compound & symmetry & system & method & workfunction [eV] \\
\hline
Sr3Cu2Ga4 & C2/m & (20-1) surface, ending in Cu over Ga & DFT-r2SCAN & 3.67 \\
Hf2Co3Si4 & Pbcn & (001) surface, ending in Hf over Si & DFT-r2SCAN & 3.22 \\
(100)-oriented rock-salt americium antimonide surface & - & AmSb-terminated, with AmSb beneath & r2SCAN+rVV10 & 4.21 \\
(001)-oriented La3Ag surface & P4/mmm, No. 123 & La-terminated, with Ag beneath & DFT-r2SCAN & 3.06 \\
BaRhIn3 & Cmmm & (001) surface, ending in Ba2Rh2In over 5 In & DFT-r2SCAN & 2.64 \\
(001)-oriented Ca4MgRh surface & C2/c, No. 15 & Ca-terminated, with Ca beneath & DFT-r2SCAN & 2.64 \\
(101)-oriented silver gallium telluride surface & P-4m2, No. 115 & Te-terminated, with Te and AgGa beneath & r2SCAN+rVV10 & 5.87 \\
(011)-oriented YCo2RhSi2 surface & Imma, No. 74 & terminated by a half layer of Co, with Y beneath & DFT-r2SCAN & 3.10 \\
(0001)-oriented Zr5C3As2 surface & R-3m, No. 166 & terminated by a half layer of As, with Zr and C beneath & DFT-r2SCAN & 5.57 \\
(100)-oriented Cr3GaC surface & Pm-3m, No. 221 & CrGa-terminated, with Cr2C beneath & DFT-r2SCAN & 4.01 \\
MgCr3(SO4)6 & R3 & (01-12) surface, ending in O (out of 3 O) over O and O & DFT-r2SCAN & 8.00 \\
(10-12)-oriented ScHfAu2Ga2 surface & P-6m2, No. 187 & Au-terminated, with Au and ScHf beneath & DFT-r2SCAN & 4.16 \\
(10-10)-oriented SrLaPd4In2 surface & P-6m2, No. 187 & terminated by a half layer of In, with LaPd2 beneath & DFT-r2SCAN & 3.77 \\
(100)-oriented W4Mo5 surface & I4/mmm, No. 139 & terminated by 3 Mo, with W2Mo beneath & DFT-r2SCAN & 3.79 \\
FeTa3S6 & P6322 & (10-11) surface, ending in S over S, Ta, S and Fe & DFT-r2SCAN & 4.69 \\
(0001)-oriented Zr6CO surface & P-31c, No. 163 & terminated by a half layer of O, with 3 Zr beneath & DFT-r2SCAN & 4.06 \\
(001)-oriented ZrCo2Si2 surface & I4/mmm, No. 139 & Si-terminated, with 2 Co beneath & DFT-r2SCAN & 4.56 \\
(100)-oriented PbLa3I3 surface & I4_132, No. 214 & LaI-terminated, with PbLaI beneath & r2SCAN+rVV10 & 3.02 \\
Fe7Zn & I4/mmm & (110) surface, ending in 4 Fe over Fe3Zn & DFT-r2SCAN & 3.77 \\
(100)-oriented MnFe4Si3 surface & Amm2, No. 38 & terminated by a half layer of Fe, with Mn2FeSi3 beneath & DFT-r2SCAN & 3.87 \\
MnNb3O6 & C2/m & (10-1) surface, ending in 4 O over half a plane of Mn and Nb & DFT-r2SCAN & 3.78 \\
(001)-oriented LaPd2Si2 surface & I4/mmm, No. 139 & Si-terminated, with 2 Pd beneath & DFT-r2SCAN & 4.72 \\
(100)-oriented La2Pd2In surface & P4/mbm, No. 127 & In-terminated, with Pd beneath & DFT-r2SCAN & 3.89 \\
(0001)-oriented SmZnSn surface & P6_3/mmc, No. 194 & terminated by a half layer of Sm, with Sn beneath & DFT-r2SCAN & 2.06 \\